According to HSE12s, AlIn2Sb3 (Cm, No. 8) has an electronic DOS in a window of about ±0.2 eV centered on the Fermi energy of 0.325 states/eV per atom.
According to SevenNet-l3i5 (machine-learned potential), InGa3PSb2As (Pmm2) has a minimum optical phonon frequency ω_min at the Γ point (imaginary modes negative) of 56.46 cm-1.